Calculated properties

| Compound | Space group | Functional | Magnetization M [μ_B/atom] |
|---|---|---|---|
| LaTaON<sub>2</sub> (lanthanum tantalum oxynitride) | No. 74 | r2SCAN meta-GGA | 0.00 |
| Ta<sub>3</sub>Co | No. 223 | r2SCAN+rVV10 | 0.10 |
| NaPS<sub>2</sub> | No. 15 | r2SCAN meta-GGA | 0.00 |
| layered alpha-lithium aluminate | - | r2SCAN+D4 | 0.00 |
| CuIn5S8 | F-43m | r2SCAN meta-GGA | 0.00 |
| Ba2CaI3Br3 | P-62m | r2SCAN+rVV10 | 0.00 |
| LiBC | P63/mmc | r2SCAN meta-GGA | 0.00 |
| K<sub>3</sub>Sn<sub>3</sub>Sb<sub>2</sub>As | No. 36 | r2SCAN+rVV10 | 0.00 |